Calculated properties

otherwise H-covered diamond(110), reaction H(g) + SiH2Cl* → SiH2* + HCl(g) (abstraction by a radical) at a surface C atom, a neighbouring C bears H, 1.07 nm² cell
functional: ωB97M-V//r2SCAN+rVV10 with a CCSD(T) cluster correction
remark: r2SCAN+rVV10 missed its lab check on barriers
activation energy from the adsorbed state: 0.64 eV
relative energy of the transition state (zero = separated reactants): 0.64 eV
reverse barrier from the adsorbed products: 0.75 eV
overall reaction barrier, maximum energy rise from any state to a subsequent state, including product desorption: 0.64 eV

interstitial H near the interface of Al2O3 on cation-terminated In0.5Ga0.5As(001), 5.1 Å into the amorphous Al2O3 from interface 1, the upper cation-terminated (001) face of In0.5Ga0.5As against Al2O3, bonded to 1 O at charge +1, bonded to 2 Al at charge -1
functional: HSE06
remark: one site in one model
net spin polarization N↑ − N↓ in charge state -1: 0.00 Bohr magnetons
shortest bond distance from the H atom, to a neighbouring Al, charge state -1: 1.686 Å
IAO charge on the hydrogen atom (q = -1): -0.26 e

gas-phase dissociative ionization e⁻ + Cu(acac)(C2Me2) → Cu(acac) + MeC≡CMe⁺ + 2 e⁻, C2Me2: 2-butyne, acac: acetylacetonato
functional: PBE0-D3(BJ)//ωB97X-D3(BJ)
remark: not checked against measurements
0 K thermochemical limit for the reaction: 10.80 eV

4H-SiC [P63mc], Ga on Si's site next to vanadium (V, which isn't a vacancy) on Si's site, 4H polytype, charge 0, on the Si site with 4 C at 1.89 to 1.90 Å and the Si site with 4 C at 1.88 to 1.89 Å, atom: Ga with 4 C at 1.98 to 2.05 Å, part of the defect
functional: HSE06 ΔSCF on r2SCAN geometries
remark: such values missed their lab check, which had only other elements
Ga 2p core-level shift with respect to Ga_Si in the -1 charge state: 0.61 eV

hydroxylated α-Al2O3(1-102), with 4.1 terminal OH and 4.1 bridging OH per nm², after adsorbing 4.9 HCl per nm², 1.22 nm² slab cell
functional: r2SCAN+rVV10
remark: from a provisional projection; the starting surface has a lower form
ICOHP(H-O), mean for added H bonded to 1 O: -8.75 eV
ICOBI bond index of the H–O bonds, averaged over added H with O coordination number 1: 0.72

the gas-phase protolysis MoHCp(CO)3 + HCOOH → Mo(HCOO)Cp(CO)3 + H2
functional: PBE0-D3(BJ)//ωB97X-D3(BJ)
remark: the same calculation in ωB97M-V missed its lab check on transition metals' reaction enthalpies
enthalpy change of the reaction at 298 K: 31.9 kJ mol⁻¹

amorphous oxide of Ga and Zn in the atomic ratio 2:1, Zn atom (bonded to 4 O; 3.27 Å from the defect) at an O vacancy (charge 0; the missing O was bonded to 2 Ga and 1 Zn; nearest metals Ga at 1.5 Å, Ga at 1.6 Å, Zn at 3.3 Å, Ga at 3.3 Å and Ga at 3.5 Å)
functional: LAK on r2SCAN geometries
remark: such values missed their lab check; a learned potential made the glass
⁶⁷Zn NMR quadrupolar coupling parameter C_Q: 19.3 MHz

clean (100) surface of TiN, O atom (in C4H10O3P; bonded to P, and to Ti of the surface; one of 2 alike) of reacted BuPO3H2 (split into C4H10O3P (on Ti) and H (on Ti)), surface coverage 0.56 nm⁻²
functional: PBEsol ΔSCF on r2SCAN+rVV10 geometries
remark: its lab check passed, but had no case like this; other products may be lower
binding energy of the O 1s photoemission line (zero at the Fermi level, calibrated using one measured line): 531.48 eV